Calculated properties

Q: What does r²SCAN+rVV10//rev-vdW-DF2 give for the reaction Ti(N(CH3)2)2(CH3)Cl* → Ti(N(CH3)2)2Cl* + CH3* on Al-terminated γ-TiAl(110) (remark: this method puts whole depositions too far uphill; the slab's lower magnetic state isn't used)?
A: The surface reaction energy ΔE, each adsorbate in its own cell is 0.09 eV.

Q: What does r²SCAN-D4//ωB97X-D3(BJ) give for the gas-phase dissociative ionization e⁻ + CH2=C=O → CH2C⁺ + O + 2 e⁻ (parent molecule: ketene)?
A: The E_th (thermochemical, 0 K) is 18.72 eV.

Task: estimate the ωB97M-V/C-PCM//B3LYP-D4 result for the aqueous cleavage of the Si-O bond of Si(OH)3-OAs(OH)2 (a cluster model of arsenic-doped oxide) by acid hydrolysis with H3O⁺ (microsolvated by 3 extra waters, 1 mol/L etchant, associative route) (remark: this method missed its lab check; the change with temperature is unreliable; probably too high, as the hydronium must stay beside the bond).
Answer: per-bond log10 TST rate (rate in s⁻¹) for 1 M etchant at T = 80 °C -0.2 and per-bond log10 TST rate (rate in s⁻¹) for 1 M etchant at T = 160 °C 0.2

Task: estimate the transition-state theory on r²SCAN-D4//PBE0-D3(BJ) result for the gas-phase reaction Sc(NEtMe)3 → ScH(NEtMe)2 + MeN=CHMe (remark: not checked against measurements; the saddle lies below the separated products).
Answer: log10 of the first-order rate coefficient at the high-pressure limit, in s⁻¹, at 200 °C -0.4, log10 of the first-order rate coefficient at the high-pressure limit, in s⁻¹, at 300 °C 3.2 and log10 of the first-order rate coefficient at the high-pressure limit, in s⁻¹, at 400 °C 5.7

Task: estimate the B3LYP-D4/C-PCM result for the second transition state in the aqueous oxidation of the Si-Sn bond of SiH3-SnH3 (a cluster model of SiGeSn) by H2O2 (3 further explicit waters, etchant at 1 mol/L, multistep oxidation; at this point: Sn-O forms, O-O breaks and 2 H transfers).
Answer: internuclear distance of the scissile Si–Sn bond to the leaving group 3.969 angstrom and imaginary frequency (absolute value) 525 1/cm

Task: estimate the PBEsol ΔSCF on r²SCAN+rVV10 geometries result for a Ti atom (bonded to 4 F, and to 3 O of the surface) of intact adsorbed TiF4 on am-Al2O3 with a surface OH concentration of 7.2 per nm² (coverage 0.90 × 10¹⁴ cm⁻²) (remark: its lab check passed, but had no case like this; one small patch, and a learned potential made the glass; the surface is metastable, as it has a lower form; partly dissociated, with a bond stretched by over 18%; its calibration, in a metal, may not carry over; a bond of the surface opens; less sure, as electrons probably drifted into a level that the hole pulls down; less sure for a transition metal in a compound).
Answer: Ti 2p3/2 core ionization energy (relative to the vacuum level of the surface with no adsorbate, calibrated using one experimental peak) 463.60 eV

Q: What does RPBE ΔSCF on r²SCAN+rVV10 geometries give for a C atom (in C12H13Ru; bonded to H and 2 C, and to 2 Ru of the surface) of reacted (benzene)(1,3-cyclohexadiene)ruthenium (split into C12H13Ru (on Al and Ru) and H (on Ru)) on pristine RuAl (110) facet (coverage 1.00 × 10¹⁴ cm⁻²) (remark: not checked against measurements; other products may be lower)?
A: The core-level C 1s binding-energy shift (relative to C bonded to H, 2 C and Ru in gaseous Ru(C6H6)(chd), 1.41, 1.42 and 2.21 Å from its heavy neighbours, after adding the adsorbate-free surface's work function) is -0.99 eV.

Q: What does transition-state theory on optB88-vdW//r²SCAN+rVV10 (no better than guessing on published processes) give for the initial uptake of bis(ethylcyclopentadienyl)ruthenium after the inhibitor trimethoxy(propyl)silane (100 Pa; a layer with a one-molecule gap in each cell wherever it stays) on uncovered Ru(0001) vs. AlN(0001) with fractional coverages of 0.75 for NH2 and 0.25 for NH3 on the outermost Al sites (precursor pressure of 10 Pa) (remark: r2SCAN+rVV10 missed its lab check on sticking probabilities; first steps on ideal surfaces, not a film's selectivity; this approach missed its lab check on selectivity; uptake on AlN may be too low)?
A: The log10(R_Ru(0001)/R_AlN) for uptake at 150 °C is 32.4, the log10(R_Ru(0001)/R_AlN) for uptake at 250 °C is 27.1 and the log10(R_Ru(0001)/R_AlN) for uptake at 350 °C is 23.4.

Task: estimate the r²SCAN+rVV10 result for a free-standing HfO2 slab (parent phase: monoclinic P21/c, orientation: (-101), cation layers: 8) (bare 2×1 slab) (remark: the same calculation in HSE06 missed its lab check; the k-mesh can miss a band edge).
Answer: mean bulk-based ionization potential (IP) of the top and bottom surfaces 7.04 eV

Task: estimate the HSE06 on r²SCAN geometries result for an O atom (bonded to 3 In and 1 Zn at 1.99 to 2.25 Å) in amorphous In-Ga-Zn oxide (In:Ga:Zn = 2:2:1) (defect-free, quenched sample 5) (remark: such values missed their lab check; a learned potential made the glass).
Answer: ¹⁷O quadrupole coupling constant (C_Q) 2.61 MHz

Q: What does HSE06 ΔSCF on r²SCAN+rVV10 geometries give for a Mg atom (bonded to 4 N) of gaseous bis(N,N'-diisopropylacetamidinato)magnesium (Mg(iPr-amd)2) (isolated molecule) (remark: its lab check passed, but lacked some of these elements)?
A: The core-level Mg 2p3/2 binding-energy shift (relative to Mg bonded to 10 C in gaseous MgCp2) is -1.75 eV.

Task: estimate the rev-vdW-DF2 result for Co(CH3CH(CH3)NCHCNCH(CH3)CH3)(iPr-dad) adsorbed on Co/Si-terminated CoSi(100) (iPr-dad: 1,4-diisopropyl-1,4-diazabutadiene).
Answer: length of the longest C-N bond within the adsorbed species 1.51 angstrom, length of the longest Co-C bond within the adsorbed species 2.02 angstrom and Co–N bond length in the adsorbate 2.04 angstrom

Q: What does RPBE//rev-vdW-DF2 give for splitting of chemisorbed CH3OH into adsorbed CH2OH and a hydrogen adatom on Si-terminated CoSi2(111)?
A: The activation energy (E_a) relative to the adsorbed reactant state is 1.52 eV and the E_TS relative to the gas-phase reactant is 1.47 eV.

Task: estimate the r²SCAN+rVV10 result for Ge-site Pt in α-germanium monotelluride (#160) (remark: the spin is unsure).
Answer: no. of unpaired e⁻ (charge 0) 0.0, no. of unpaired e⁻ (charge -1) 1 and no. of unpaired e⁻ (charge -2) 0.0

Task: estimate the r²SCAN-D4//ωB97X-D3(BJ) result for gaseous SiMe3(SH) (name: trimethyl(sulfanyl)silane) (remark: not checked against measurements).
Answer: IP_vert 8.99 eV and adiabatic ionization energy 8.81 eV

Q: What does HSE give for an Al–Zn defect pair (Al_Ga–Zn_Ga) in indium gallium zinc oxide (InGaZnO4) (#10) (Ga and Zn ordered in rows, charge 0, spin 1/2, about Cs symmetry, nucleus: Ga with 5 O at 1.88 to 2.19 Å, 4.06 Å from the atom with the most spin, mean of 2 alike) (remark: the isotropic part lacks core polarization)?
A: The A_iso(⁶⁹Ga) is -4.11 MHz and the anisotropic part (A∥ − a_iso)/2 of the ⁶⁹Ga hyperfine interaction is 0.26 MHz.

Task: estimate the r²SCAN result for an ordered alloy with Sc on 1 of 8 Ga sites in GaAs (F-43m) (neutral Ga7ScAs8 cell of symmetry F-43m, in tension along [111], other stresses relaxed).
Answer: interatomic distance of the most elongated Ga-As neighbor pair at 0% strain in tension 2.488 angstrom, interatomic distance of the most elongated Ga-As neighbor pair at 1% strain in tension 2.505 angstrom, interatomic distance of the most elongated Ga-As neighbor pair at 2.5% strain in tension 2.534 angstrom, interatomic distance of the most elongated Ga-As neighbor pair at 5% strain in tension 2.587 angstrom, interatomic distance of the most elongated Ga-As neighbor pair at 7.5% strain in tension 2.652 angstrom and interatomic distance of the most elongated Ga-As neighbor pair at 10% strain in tension 2.729 angstrom

Q: What does r²SCAN-D4//ωB97X-D3(BJ) give for gaseous SnFI2 (name: fluorodiiodotin) (remark: not checked against measurements; probably a little low, as the bonds to iodine come out too short)?
A: The electron affinity at the fixed neutral geometry is 3.08 eV and the vertical photodetachment energy of the anion is 3.93 eV.

Q: What does binary-encounter-Bethe (BEB) theory on Hartree-Fock orbitals with an ωB97M-V threshold give for gaseous ZrCl2(OtBu) (name: (tert-butoxo)dichlorozirconium) (remark: not checked against measurements; Hartree-Fock's electronic state may differ from DFT's)?
A: The maximum total electron ionization cross section σ_max is 21.6 Å² and the electron ionization (EI) cross-section peak energy is 76 eV.

Task: estimate the r²SCAN+rVV10//rev-vdW-DF2 result for CH3O(ads) on NiSi(111), mixed Ni–Si termination (in-plane cell area 1.16 nm²) (remark: not checked against measurements; the surface itself rearranges; may be far too high, as forms that rebuild the surface were set aside).
Answer: coverage-dependent average formation energy per adsorbate, θ = 11.2 nm⁻², relative to CH4, H2O and H2 in the gas phase 0.63 eV

Task: estimate the r²SCAN result for wurtzite-structure AlN with 8.33% of its cation sites occupied by Gd ((0001) layer biaxially strained by -2%, one Al44Gd4N48 quasirandom cell, no configurational averaging) (remark: not checked against measurements).
Answer: ε_11^S (static, ⊥ c) 8.34 and low-frequency dielectric constant for E ∥ c, clamped cell 9.92

Q: What does rev-vdW-DF2 give for A15 trivanadium silicide (#223) (remark: not checked against measurements)?
A: The free energy of formation at 200 °C from harmonic phonons is -0.439 eV/atom, the free energy of formation at 300 °C from harmonic phonons is -0.437 eV/atom and the free energy of formation at 400 °C from harmonic phonons is -0.435 eV/atom.

Q: What does rev-vdW-DF2 give for Al/Sc-terminated Al3Sc(111) with adsorbed NH?
A: The closest N(ads)–Al(surf) contact is 1.93 angstrom, the closest N(ads)–Sc(surf) contact is 2.11 angstrom and the N–H bond length in the adsorbate is 1.03 angstrom.

Q: What does ωB97M-V//ωB97X-D3(BJ) give for gaseous SiCl2(thf) (name: dichloro(tetrahydrofuran)silicon)?
A: The Si 3s weight in the hole orbital created by vertical ionization is 34 %, the Cl 3p weight in the hole orbital created by vertical ionization is 30 %, the Si 3p weight in the hole orbital created by vertical ionization is 29 % and the root-mean-square orbital radius r_rms of the electron removed by vertical ionization is 1.9 angstrom.

Task: estimate the r²SCAN result for interstitial H in amorphous In-Ga-Zn-O with an In:Ga:Zn atomic ratio of 5:1:3 (q = -1, H–Zn = 1.70 Å, H–In = 1.89 Å, nearest O at 2.48 Å from H) (remark: a learned potential made the glass; this method's wavenumbers just missed their lab check).
Answer: highest harmonic wavenumber of H 1432 1/cm and H Bader charge -0.44 e

Task: estimate the r²SCAN+rVV10 result for the reaction Si-N + HCl → Si-Cl + H-N of one molecule with one Si-N bond in amorphous Si40O40N18C10H14 cell representing SiOCN with 11 at.% H (at one 1.72 Å bond picked for a low transition state, with the attacked Si bonded to 1 O and 3 N, and the leaving N to 1 H and 2 Si at angles of 116° and 116° to the bond, in the product) (remark: the glass is a bond-switching model; the attacked bond doesn't fully break).
Answer: separation between the Si under attack and the departing N 1.90 angstrom, d(Si–Cl) between the attacked atom and the Cl from the molecule 2.34 angstrom, distance between the attacking molecule's chlorine and the transferring hydrogen 2.35 angstrom and distance of the transferred hydrogen atom from the leaving nitrogen atom 1.03 angstrom

Task: estimate the LAK + Landauer transport result for the asymmetric 25.3° tilt grain boundary about [0001], (1 -1 0 0)/(7 -4 -3 0) in hcp Ru (remark: the same calculation in r2SCAN missed its lab check).
Answer: specific resistance 0.857 fΩ m², mean probability of electron backscattering into the (1 -1 0 0) grain for incidence from that grain 54.2 %, mean probability of electron backscattering into the (7 -4 -3 0) grain for incidence from that grain 56.4 % and ballistic Landauer conductance per unit area 0.6450 ×10¹⁵ S/m²

Task: estimate the RPBE//rev-vdW-DF2 result for the reaction TiF4* + Si* → TiF3* + SiF* on Si-terminated C54-TiSi2(111) precovered with 8.8 Si per nm² (in-plane cell area 1.36 nm²) (remark: the barrier may be too low, as DFT didn't follow the whole path; DFT didn't follow the whole path).
Answer: E_a relative to separately adsorbed reactants 0.62 eV and reverse activation energy relative to the separately adsorbed products 0.49 eV

Q: What does optB88-vdW//rev-vdW-DF2 give for the reaction MoH2Cp2(g) + Si2Cl6(g) + 3 H2(g) → MoSi2(s) + 2 CpH(g) + 6 HCl(g) (remark: this method missed its lab check, putting depositions too far uphill)?
A: The electronic reaction energy ΔE_r is 3.70 eV, the free energy change of the reaction at 200 °C, 1 bar of each gas is 1.50 eV, the free energy change of the reaction at 300 °C, 1 bar of each gas is 1.03 eV and the free energy change of the reaction at 400 °C, 1 bar of each gas is 0.57 eV.

Q: What does LDA on r²SCAN+rVV10 geometries give for the 180° domain boundary on (11-20) in wurtzite GaN (armchair inversion domain wall, biaxial strain of +4% normal to the polar axis) (remark: not checked against measurements)?
A: The γ_DW is 311.5 mJ/m² and the domain-wall migration barrier per unit area is 242.4 mJ/m².

Task: estimate the DD-RSH-CAM result for the Au interstitial in bixbyite indium sesquioxide (remark: a lower state may be missing; a charge may not be stable; this method missed its lab check on levels).
Answer: ZPL position for electron capture by a center of charge +2 2.18 eV, d_FC (electron capture, initial charge state +2) 1.14 eV, average vibrational quantum for electron capture by a centre of charge +2 48 meV, configuration-coordinate crossing-point barrier for electron capture by the +2 charge state 0.24 eV, free-to-bound emission peak (radiative electron capture, initial q = +2) 1.04 eV and emission bandwidth at room temperature for electron capture by a center of charge +2 0.64 eV

Q: What does rev-vdW-DF2//r²SCAN+rVV10 give for the etch step (*Si)(*SiH)2SiH + HF(g) + H2O(g) → (*Si)(*SiH)SiHF + *SiH2 + H2O(g) (HF breaking the Si-Si chain bond, with H2O as the proton's relay) on Si(110), with one H on each top Si atom (1.25 nm² cell) (remark: not checked against measurements)?
A: The E_coads (both molecules before reaction, negative when bound) is -0.65 eV, the ΔE (separated reactants → separated products) is -0.14 eV, the E(adsorbed products) − E(separated reactants) is -0.31 eV and the E_des of the gaseous product is 0.18 eV.